Computed values

## rhombohedral Cu6Pt in R-3m, (10-11) face, 6.9 Å thick film
HSE06 results
WF: 4.27 eV

## hexagonal Zr8Sc in P6/mmm, (10-10) face, 7.4 Å thick film
HSE06 results
WF: 4.22 eV

## TaSn, (001) film, about 11 Å thick
TM results
WF: 4.09 eV

## In4S5Br, 2D sheet, middle pair
TM results
remark: doubtful
WF: 4.31 eV